DFT results

In4PAs2Sb (space group I-42m, No. 121), Ti_In, substituted fraction x = 1/16 by r2SCAN meta-GGA -> substitutional energy 0.17 eV
Zn4CsAs3 (space group P4/mmm, No. 123), Ra_Cs, substituted fraction x = 1/4 by r2SCAN+SOC (remark: doubtful: it includes the strain energy of another functional's geometry) -> substitutional energy -0.45 eV
RuLa3 (space group Pnma, No. 62), Os_Ru, substituted fraction x = 1/8 by r2SCAN+rVV10 -> substitutional energy 0.36 eV
15R-SiC (space group R3m, No. 160), Ge_Si (site 5 of 5), substituted fraction x = 1/35 by r2SCAN meta-GGA -> substitutional energy 1.38 eV
Y5AgZn2 (space group Fmmm), Cd substituting for Zn, 1 in 8 by OFR2 (remark: doubtful: it includes the strain energy of another functional's geometry) -> substitutional energy 0.26 eV
Ra2TeF2 (space group I4/mmm, No. 139), Sb_Te, substituted fraction x = 1/5 by BEEF-vdW (remark: doubtful: the cell's symmetry or starting geometry may have kept it from a lower structure) -> substitutional energy 2.40 eV
Sc4BiS2 (space group P21/m), Pb substituting for Bi, 1 in 4 by DFT-LDA (remark: doubtful: it includes the strain energy of another functional's geometry) -> substitutional energy 0.49 eV
RuYP (space group P-62m, No. 189), Ni_Ru, substituted fraction x = 1/9 by HSE06 hybrid DFT -> substitutional energy 0.60 eV